| formula | symmetry | case | experimental value | method | remark | effective mass of electrons [m0] |
|---|---|---|---|---|---|---|
| Na2NbPO6 | R32 | - | - | PBEsol | - | 1.09 |
| hexagonal BN | - | +1.6% uniaxial strain along [1-100] | - | rev-vdW-DF2 | - | 0.52 |
| ordered AlSe₀.₆₂₅S₀.₃₇₅ | Pm | +1.6% biaxial strain in the (001) plane | - | PBE+D3 | doubtful | 0.48 |
| SnSi₂O₆ | C222 | - | - | PBE | - | 0.64 |
| TiSiS₄ | P4̄m2 | - | - | r²SCAN+rVV10 | - | 1.82 |
| tetragonal rutile SnO₂ | - | +1.5% biaxial strain in the (110) plane, other dimensions held | unstrained SnO2 (P42/mnm): electron mass = 0.3 m_e (density-of-states) | r2SCAN | - | 0.19 |
| ordered Cd₀.₄Zn₀.₆S | R3m | +3.6% biaxial strain in the (0001) plane, other dimensions held | - | PBE | - | 0.13 |
| H2TaNbO6 | R3 | - | - | PBEsol | - | 0.59 |
| YAlS₃ | Imma | - | - | PBEsol | - | 0.82 |
| Mg₃SSeTe | P3m1 | - | - | PW91 | - | 0.21 |
| ordered In₀.₅Ga₀.₅As | Pmn2₁ | on the lattice of InGaP2 | - | PBEsol | - | 0.04 |
| ordered AlTe₀.₂₅Se₀.₅S₀.₂₅ | P3m1 | - | - | vdW-DF-cx | - | 0.46 |
| NaBiSeTe | P3m1 | - | - | mBJ | - | 0.41 |
| Rb₃As₅O₉ | P31m | - | - | r2SCAN | - | 0.63 |
| H₁₂CuSnN₂O₆ | P1̄ | -1.5% biaxial strain in the (100) plane | - | PBEsol+D3 | doubtful | 3.22 |
| Na2O | Pn-3m | - | - | WC | - | 0.24 |
| Sc2Ge2Te5 | P-3m1 | - | - | r²SCAN+rVV10 | doubtful | 0.47 |
| ordered MoS₁.₅Se₀.₅ | P3m1 | +2.4% shear strain between [11-20] and [0001] | - | GFN1-xTB (tight binding) | doubtful: it relaxed to a cell whose proportions differ from the given one's by over 8% | 0.81 |
| matlockite (PbFCl) | P4/nmm | - | - | revPBE | - | 0.43 |
| thenardite (Na₂SO₄) | - | - | - | r2SCAN | - | 0.53 |
| PbSnI₆ | R3 | -0.8% uniaxial strain along [11-20] | - | rev-vdW-DF2 | - | 0.85 |
| Ba₂InSbSe₅ | Cmc2₁ | +3% biaxial strain in the (001) plane, other dimensions held | - | LDA | - | 0.19 |
| YScB₂S₆ | R3̄ | - | - | revTPSS | - | 0.94 |
| Au₂O₃ | Fdd2 | - | - | PBEsol | - | 0.93 |
| ordered GaP₀.₅As₀.₅ | P3m1 | - | - | PBE+D3(BJ) | - | 0.07 |
| RbSrLaWO₆ | F4̄3m | - | - | revPBE | - | 0.72 |
| PbAl₂ZrO₆ | R32 | - | - | PBE | - | 1.31 |
| InAlO₃ | P6₃/mmc | - | - | r2SCAN | - | 0.29 |
| MgZnGe2O6 | R3 | - | - | PBE | - | 0.28 |
| LiAuCo₂O₄ | C2/m | - | - | RPBE | doubtful | 0.66 |
| O3-NaCoO2 | R-3m | - | - | PBEsol+U | doubtful | 1.08 |
| In2Al2P3As | R3m | -2.4% biaxial strain in the (0001) plane | - | PBE | - | 0.27 |